Simulation summary

According to r²SCAN molecular dynamics, the recoil ejection of Cl from the surface of H-passivated Si(110) (initially one H per top-layer Si) with HCl added at a coverage of 0.8 nm⁻² (Cl bonded to 1 surface Si atom and 0.85 Å lower than the highest atom, initial velocity along the outward normal, 1.25 nm² supercell, T = 0 K) (remark: this method missed its lab check on differences between elements' cohesive energies; from the kinematics of one elastic head-on hit from behind, so not a sputtering threshold) has a binary-collision lower limit on the He ion energy needed for the threshold recoil of 13.8 eV, a binary-collision lower limit on the Ne ion energy needed for the threshold recoil of 5.46 eV, a binary-collision lower limit on the Ar ion energy needed for the threshold recoil of 5.06 eV, a binary-collision lower limit on the Kr ion energy needed for the threshold recoil of 6.04 eV, a binary-collision lower limit on the Xe ion energy needed for the threshold recoil of 7.54 eV and a threshold incident electron energy E_th for knock-on ejection of 75.9 keV. At the r²SCAN molecular dynamics level, the recoil ejection of S from the surface of initially bare Cu(110), then modified (added S: 11.2 per nm²) (kick along the outward normal to the S atom, which has 4 S-Cu bonds to the surface and is outermost, 0.72 nm² cell at 0 K) (remark: this method missed its lab check on differences between elements' cohesive energies; from the kinematics of one elastic head-on hit from behind, so not a sputtering threshold) shows a binary-collision lower limit on the He ion energy needed for the threshold recoil of 15.7 eV, a binary-collision lower limit on the Ne ion energy needed for the threshold recoil of 6.54 eV, a binary-collision lower limit on the Ar ion energy needed for the threshold recoil of 6.28 eV, a binary-collision lower limit on the Kr ion energy needed for the threshold recoil of 7.75 eV, a binary-collision lower limit on the Xe ion energy needed for the threshold recoil of 9.84 eV and a threshold incident electron energy E_th for knock-on ejection of 83.8 keV. At the r²SCAN molecular dynamics level, the recoil ejection of O from the surface of clean Ru(10-10) surface after addition of 2.2 O/nm² (topmost O, bonded to 3 Ru atoms of the slab, initial velocity along the outward normal, 0.92 nm² supercell, T = 0 K) (remark: this method missed its lab check on differences between elements' cohesive energies; from the kinematics of one elastic head-on hit from behind, so not a sputtering threshold) shows a binary-collision lower limit on the He ion energy needed for the threshold recoil of 9.61 eV, a binary-collision lower limit on the Ne ion energy needed for the threshold recoil of 6.23 eV, a binary-collision lower limit on the Ar ion energy needed for the threshold recoil of 7.53 eV, a binary-collision lower limit on the Kr ion energy needed for the threshold recoil of 11.4 eV, a binary-collision lower limit on the Xe ion energy needed for the threshold recoil of 15.9 eV and a threshold incident electron energy E_th for knock-on ejection of 43.0 keV. At the r²SCAN molecular dynamics level, the recoil ejection of O from the surface of pristine amorphous HfO2 surface (O sitting 1.21 Å below the top atom, 3-fold coordinated to substrate Hf, kicked straight out along the normal, lateral cell area 1.19 nm², 0 K) (remark: not checked against measurements; a weaker kick sends it skimming sideways, and might free it in the end; a learned potential made the glass; from the kinematics of one elastic head-on hit from behind, so not a sputtering threshold) shows a binary-collision lower limit on the He ion energy needed for the threshold recoil of 16.9 eV, a binary-collision lower limit on the Ne ion energy needed for the threshold recoil of 11.0 eV, a binary-collision lower limit on the Ar ion energy needed for the threshold recoil of 13.3 eV, a binary-collision lower limit on the Kr ion energy needed for the threshold recoil of 20.1 eV, a binary-collision lower limit on the Xe ion energy needed for the threshold recoil of 28.0 eV and a threshold incident electron energy E_th for knock-on ejection of 73.7 keV. According to r²SCAN molecular dynamics, the recoil ejection of W from the surface of clean W(110) surface after addition of 7.1 F/nm² (W launched straight out along the surface normal, 10×W-W + 2×W-F bonds, 1.55 Å under the highest atom, A = 0.85 nm², T = 0 K) (remark: this method missed its lab check on differences between elements' cohesive energies; the free atom's calculated spin isn't the real one's; it probably has to squeeze past another atom; from the kinematics of one elastic head-on hit from behind, so not a sputtering threshold) has a binary-collision lower limit on the He ion energy needed for the threshold recoil of 140 eV, a binary-collision lower limit on the Ne ion energy needed for the threshold recoil of 32.7 eV, a binary-collision lower limit on the Ar ion energy needed for the threshold recoil of 19.9 eV, a binary-collision lower limit on the Kr ion energy needed for the threshold recoil of 13.6 eV, a binary-collision lower limit on the Xe ion energy needed for the threshold recoil of 12.0 eV and a threshold incident electron energy E_th for knock-on ejection of 612 keV.